DFT results

RuAl(110) with 1.0 Cl per square nanometre adsorbed on its terrace, etch step *Al + *Cl → AlCl(g) (the Al is an adatom, and takes Cl from the terrace), 1.00 nm² cell by RPBE//r2SCAN+rVV10 (remark: not checked against measurements; its electronic state is in doubt; r2SCAN+rVV10's magnetism here may be an artefact) => reaction energy with the separated products as the final state 1.93 eV, reaction energy excluding product desorption -0.67 eV, energy of the desorbed gaseous product relative to its adsorbed state 2.60 eV
near-interfacial oxygen vacancy in the HfO2/Si(001) system, 0.3 Å into the amorphous HfO2 from interface 1, the upper (001) face of Si against HfO2, total charge 0, reaction: among the atoms of the O vacancy + H2, a step that breaks Si-H, Si-H and O-Hf and forms Si-H and Si-H by HISS (remark: one path at one site in one model; not checked against measurements) => energy of reaction (final minus initial state) 0.29 eV
tetragonal zirconia in P4_2/nmc, #137, K at an interstitial site (K_i) by DFT-HSE06 (remark: a lower state may be missing; the carriers may be the host's own; a further charge may be stable; this method missed its lab check) => maximum stable charge state, q_max 1 e, lowest stable defect charge state 0.00 e
zinc oxide, Zn–S complex (Zn_i–S_O), charge +2, atom: Zn with 5 O at 2.01 to 2.51 Å, 1 S at 2.40 Å and 6 Zn at 2.46 to 2.69 Å, part of the defect by PBEsol ΔSCF on r2SCAN geometries (remark: such values missed their lab check, which had only other elements) => Zn 2p core-level shift (CLS) referenced to the ideal bulk crystal 2.04 eV